Computed values

HSE06 on r²SCAN geometries gives interstitial N in the core of the full 60° dislocation of Si in Fd-3m, cubic (Burgers vector 1/2⟨110⟩, line along ⟨110⟩, glide plane (111), core structure: glide set, with a 5/7 ring and its core atoms paired along the line, one defect per 15.4 Å of line) (remark: not checked against measurements) a ground-state charge of the core-segregated defect with EF at the middle of the band gap of 0.00 e, a ground-state charge of the defect in bulk material away from the dislocation, EF at the middle of the band gap of 0.00 e, a charge transition level ε(+1/0) at the dislocation core, relative to the bulk VBM of 0.40 eV, a bulk defect level (+1/0) above Ev of 0.52 eV and a bulk defect level (0/-1) above Ev of 0.87 eV. transition-state theory on optB88-vdW//r²SCAN+rVV10 predicts that the reaction Ru(chd)(CO)3 → RuC9H8O3(NH2)* (in which the surface's Si-N bond parts, with what it took from the surface in brackets; Ru(chd)(CO)3 = tricarbonyl(1,3-cyclohexadiene)ruthenium) at a full inhibitor layer of acetylacetone (enol) (bound by Hacac + NH2* → C5H7O2* + NH3; 3.4 per nm²) on amorphous Si3N4 with 4.3 NH2 and 4.3 NH per nm² (1.16 nm² cell, gas at 10 Pa) (remark: not checked against measurements; from a constrained structure, not a true saddle; its edge-sharing tetrahedra may be unusually reactive; one patch of a glass that a learned potential made; the slab has a lower form; with estimated vibrations) has a log10 of the surface reaction rate constant relative to the adsorbed state, k in s⁻¹, T = 250 °C of -32.1. r²SCAN with semicore states predicts that a Ga atom (bonded to 4 O at 1.80 to 1.94 Å) in non-crystalline InGaZnO4 formed by cooling at 270 kelvin per picosecond (pristine structure from quench run 3) (remark: such values missed their lab check; a learned potential made the glass) has a C_Q (e²qQ/h) of ⁷¹Ga of 22.4 MHz. B3LYP-D4/C-PCM gives IM2 along the aqueous-phase pathway for Si–N bond breaking by the OH⁻ anion in the Si(NHSiH3)(NH2)2-NHSiH3 cluster model of silicon nitride (3 further explicit waters, etchant at 1 mol/L, associative path; at this point: adduct) an interatomic distance r(Si-N) for the bond to the departing group of 2.165 Å, a Si-O bond length (entering group) of 1.740 Å and an angle subtended at the central atom by the added group and the leaving group of 177 deg. r²SCAN+rVV10 gives bis(ethylcyclopentadienyl)ruthenium adsorbed on a full inhibitor layer of acetylacetone (enol) (bound by Hacac + OH* → C5H7O2* + H2O; 3.3 per nm²) on amorphous HfO2 with 6.7 OH per nm² (1.19 nm² cell) (remark: crowded by its periodic images; one patch of a glass that a learned potential made) a minimum molecule–inhibitor H–H distance of 2.25 Å, a precursor Ru height above the top non-hydrogen atom of the undisturbed layer of 2.2 Å and a Bader charge of the adsorbate of 0.00 e. HSE06 hybrid DFT predicts that an As substitutional on Si next to H in an interstitial position in quartz (SiO2) in P3221, trigonal (overall spin moment 1 μB when the defect charge is +1, 0 μB when it is 0, metastable arrangement when it is 0) (remark: one charge is never the lowest (negative U); from an extrapolated curve; such barriers missed their lab check, and real ones can be far lower) has a classical e⁻ capture barrier (CCD curve crossing, q_initial = +1) of 2.37 eV. r2SCAN meta-GGA predicts that an In atom (bonded to 6 O; 3.44 Å from the defect) at an O vacancy (charge 0; the missing O was bonded to 1 In and 2 Ga; nearest metals Ga at 1.6 Å, Ga at 1.6 Å, In at 2.7 Å, Ga at 3.2 Å and Zn at 3.3 Å) in amorphous indium gallium zinc oxide with an atomic ratio of In:Ga:Zn = 2:1:2 (remark: such values missed their lab check, which had only other elements; a learned potential made the glass) has a ¹¹⁵In NMR quadrupolar coupling parameter C_Q of -191 MHz and an EFG tensor asymmetry of 0.61. RPBE//r²SCAN+rVV10 gives the reaction C4H10N* + H2O → BuNH2 + OH* at a full inhibitor layer of butylamine (bound by BuNH2 → C4H10N* + ½ H2; 2.5 per nm²) on bare Ru(0001) surface (surface cell area 1.57 nm²) (remark: r2SCAN+rVV10 missed its lab check on layers' densities and losses) a reaction energy from the separated reactants to the adsorbed products of -0.63 eV, an E(separated products) − E(separated reactants) of -0.73 eV and a desorption energy of the gaseous by-product of -0.09 eV. rev-vdW-DF2 gives surface-bound CH3NCH2 on (210)-oriented TiSi (silicon termination, axial lengths b < c < a) (remark: this method missed its lab check on binding energies) a harmonic-oscillator adsorption free energy at 10 Pa, 200 °C of -0.36 eV, a harmonic-oscillator adsorption free energy at 10 Pa, 300 °C of -0.08 eV and a harmonic-oscillator adsorption free energy at 10 Pa, 400 °C of 0.19 eV. r²SCAN+rVV10 gives a free-standing rock-salt (Fm-3m) AlN(110) slab with 16 cation layers (without adsorbed species) (remark: not checked against measurements) a γ_surf (mean of both faces) of 3.82 J/m2, a formation energy E_f with respect to bulk wurtzite (P63mc) of 631.1 meV per cation, an energy of the crystal that it was cut from relative to the bulk wurtzite (P63mc) phase of 289.1 meV per cation and an absolute vacuum-level difference between the two surfaces of 0.00 eV. HSE06 on r²SCAN geometries gives an O atom (bonded to 2 In and 2 Zn at 1.90 to 2.32 Å) in amorphous indium gallium zinc oxide with an atomic ratio of In:Ga:Zn = 10:1:1 (pristine structure from quench run 1) (remark: such values missed their lab check; a learned potential made the glass) a nuclear quadrupole coupling constant C_Q of ¹⁷O of 2.07 MHz. scalar-relativistic r²SCAN gives an isolated pair of neutral Nb and I atoms (lowest electronic state found, spin-unrestricted) a twice the total spin projection (2S_z) at 1.8 Å of 4, a twice the total spin projection (2S_z) at 2 Å of 4, a twice the total spin projection (2S_z) at 2.2 Å of 4 and a twice the total spin projection (2S_z) at 2.4 Å of 4. r²SCAN ΔSCF on r²SCAN+rVV10 geometries gives a Ge atom (in Cl3Ge; bonded to 3 Cl, and to O of the surface) of reacted GeCl4 (split into Cl3Ge (on Al and O) and Cl (on Al)) on clean α-Al2O3(0001) slab (areal coverage of 0.73 per square nanometer) (remark: not checked against measurements; a 3p hole stands in for the 3d one; other products may be lower; less sure, as electrons probably drifted into a level that the hole pulls down) a shift in Ge 3d5/2 core ionisation energy relative to germanium attached to 4 Cl in GeCl4 gas of -1.31 eV and a final-state contribution to the Ge 3d5/2 core-level shift relative to Ge bonded to 4 Cl in gas-phase GeCl4 of -1.05 eV. LAK on r²SCAN geometries predicts that an In atom (bonded to 6 O; 2.88 Å from the defect) at interstitial H (charge +1; as a hydroxyl; nearest metals In at 2.4 Å, Ga at 2.7 Å, In at 2.7 Å, In at 2.8 Å and In at 2.9 Å) in amorphous indium gallium oxide with an atomic In:Ga ratio of 3:1 (remark: such values missed their lab check, which had only other elements; a learned potential made the glass) has a ¹¹⁵In NMR quadrupolar coupling parameter C_Q of -347 MHz. PBEsol on r²SCAN+rVV10 geometries gives a substrate-free HfO2 film 6 cation layers thick, cut parallel to the (101) plane of the tetragonal P42/nmc crystal (indexed on a 3.6 × 3.6 × 5.2 Å cell, bare, doped with 1 Al for Hf and 1 F for O per 45 Å² cell, dopants in the middle layers) (remark: not checked against measurements; the doped film is only metastable) a solution energy (taking up corundum and HF and giving off monoclinic HfO2 and H2O) of 0.168 eV per Al and an absolute change in vacuum-level offset upon doping of 0.16 eV. r²SCAN+rVV10//rev-vdW-DF2 predicts that the formation of CF3C(O)CC(CF3)O* and H* from an adsorbed hfac ligand on the Rh(111) facet (hfac: hexafluoroacetylacetonate) (remark: not checked against measurements; the slab's lower magnetic state isn't used) has a reaction energy at infinite separation of the adsorbed species of 0.27 eV. rev-vdW-DF2 predicts that CH3CCHC/Co(0001) has an adsorbate net charge from Bader charge analysis of -0.83 e, a Δφ on adsorption at 0.85 nm² per adsorbate of -0.66 eV and a wavenumber of the stiffest harmonic adsorbate mode of 2985 cm⁻¹. HSE06 on r²SCAN+rVV10 geometries predicts that a 5-layer stack of WSe2 in AbA BcB AbA BaB CbC stacking (anion positions in capital letters, lowest atomic plane first) (remark: not checked against measurements) has a valence-band maximum (VBM) at Γ vs. vacuum above the slab of -5.184 eV, a fraction of the VBM probability density in layer 1 from the bottom of 8 %, a fraction of the VBM probability density in layer 2 from the bottom of 35 %, a fraction of the VBM probability density in layer 3 from the bottom of 36 %, a fraction of the VBM probability density in layer 4 from the bottom of 18 % and a fraction of the VBM probability density in layer 5 from the bottom of 3 %. transition-state theory on r²SCAN+rVV10 (no better than guessing on published processes) predicts that the initial uptake of isopropoxodimethylaluminium after the inhibitor acetic acid (100 Pa; a full layer wherever it stays) on Ru(0001) (clean) vs. a-Al2O3 (7.2 OH nm⁻²) (gas-phase precursor at a pressure of 10 Pa) (remark: this method missed its lab check on sticking probabilities; first steps on ideal surfaces, not a film's selectivity; one patch of a glass that a learned potential made; the slab has a lower form; this approach missed its lab check on selectivity; uptake on Al2O3 may be too low; uptake on Ru(0001) may be too low) has a log10(R_Ru(0001)/R_Al2O3) for uptake at 150 °C of 5.8 and a log10(R_Ru(0001)/R_Al2O3) for uptake at 250 °C of 5.2. PBEsol ΔSCF on r²SCAN+rVV10 geometries gives a C atom (in CH3O; bonded to 3 H and O) of reacted SiMe3(OMe) (split into C3H9Si (on O) and CH3O (on Mo)) on half-monolayer (2×1) phase of O in triply coordinated sites on Mo(110) (areal coverage of 0.89 per square nanometer) (remark: its lab check passed, but had no case like this; other products may be lower) a C 1s core-level binding energy (CLBE, Fermi-level reference, aligned to one measured peak) of 286.10 eV. r²SCAN+rVV10 predicts that (Y, Al) co-substituted perovskite CaTiO3 (1 Y on Ca sites and 1 Al on Ti sites per 8 formula units) (one special quasirandom structure, stress-free, space group P1, pseudo-cubic axes ordered a ≤ b ≤ c) (remark: not checked against measurements; the cell is polar, so this may be a frozen ferroelectric's response; includes local shifts around the defects) has an ionic polarization calculated from formal charges of 5.8 μC cm⁻². HSE06 hybrid DFT predicts that Zn on B's site in BN in F-43m (in its lowest form at each charge) (remark: not checked against measurements) has a charge-state transition level (0/1-) referenced to the VBM of 0.84 eV, a pressure coefficient of the energy separation from the VBM up to the (0/-1) level of 2 meV/GPa and a pressure coefficient of EC − ε(0/-1) of 1 meV/GPa. ωB97M-V//ωB97X-D3(BJ) predicts that the exchange reaction ZrF4(g) + Al(CH3)2Cl(g) → ZrClF3(g) + Al(CH3)2F(g) (remark: not checked against measurements) has an enthalpy of reaction at 298 K of 0.8 kJ mol⁻¹, a Gibbs free energy of reaction at 100 °C and 1 bar of -4.4 kJ mol⁻¹, a Gibbs free energy of reaction at 200 °C and 1 bar of -5.7 kJ mol⁻¹, a Gibbs free energy of reaction at 300 °C and 1 bar of -6.9 kJ mol⁻¹ and a Gibbs free energy of reaction at 400 °C and 1 bar of -8.2 kJ mol⁻¹. RPBE//r²SCAN+rVV10 predicts that the reaction O-H* + Ti(NMe2)4 → O-Ti(NMe2)3* + HNMe2 (first ligand exchange) on OH-covered a-Ta2O5 with 4.7 OH nm⁻² (1.27 nm² supercell) (remark: r2SCAN+rVV10 missed its lab check on barriers; no saddle was found; one patch of a glass that a learned potential made; the barrier from the intact adsorbed state is unknown) has an overall kinetic barrier for reaction and desorption (largest cumulative climb between any state and a later one) of 0.00 eV. B3LYP-D4/C-PCM gives aqueous-phase Si–Cl bond breaking by F⁻ attack on a SiH(SiH3)2–Cl cluster representing silicon after halogen etching (3 additional explicit water molecules, 1 M etchant, associative mechanism) (remark: this method missed its lab check; rough, as its top isn't a saddle) a Gibbs free energy increase at 25 °C between the two points that define the ωB97M-V barrier of 23.3 kJ mol⁻¹. ωB97M-V/SMD//B3LYP-D4 gives the first intermediate (INT1) of the Si(GeH3)2F-GeH3 + OH⁻ reaction in water (Si–Ge bond cleavage, cluster model of SiGe) (3 further explicit waters, etchant at 1 mol/L, associative path; at this point: adduct) a WBI of the Si–Ge bond to the leaving group of 0.91, an IAO charge on the central Si atom of 0.89 e, a q_IAO(leaving Ge) of 0.16 e and a Si–O Wiberg index for the newly created bond of 0.67. HSE06 on r²SCAN geometries predicts that 4H-SiC (P63mc) with Ga on 1.56% of the C sites (7.6×10²⁰ cm⁻³) (periodic array of neutral dopants, site beside 4 Si (hexagonal), at the undoped r2SCAN lattice, site symmetry 3m, no spin-orbit coupling) (remark: not checked against measurements; another form is close in energy, and other methods may prefer it) has a gallium character of the conduction band edge of 1.8 % and a minority-minus-majority spin splitting of the conduction band minimum (CBM) of 0.006 eV. HSE06 on r²SCAN+rVV10 geometries predicts that ZB GaN containing 8.33% zinc and 4.17% niobium (cation basis) (zero external stress, random alloy modelled by one Ga42Zn4Nb2N48 SQS) (remark: not checked against measurements) has an energy relative to the wurtzite phase of 54.9 meV per formula unit. r²SCAN+rVV10 gives lone nickel atom on a free-standing one-layer 1H-MoS2 membrane with one missing S atom in the top face (adsorption site on approach from below) a Bader charge of Ni of 0.42 e, a μ_Ni (Hirshfeld) of 0.00 μB, a total magnetisation of 0 μB, a nearest-neighbor Ni–S distance of 2.09 Å and a nearest-neighbor Ni–Mo distance of 2.50 Å. CCSD(T)//ωB97X-D3(BJ) predicts that the reaction NF2Cl(g) + e⁻ → NF2⁻(g) + Cl(g) (remark: not checked against measurements) has a thermodynamic threshold energy at 0 K of 0.39 eV. r²SCAN-D4//ωB97X-D3(BJ) gives the gas-phase dissociative ionization e⁻ + GaCpCl2 → GaCpCl⁺ + Cl + 2 e⁻ (remark: not checked against measurements) a thermodynamic threshold energy at 0 K of 10.77 eV.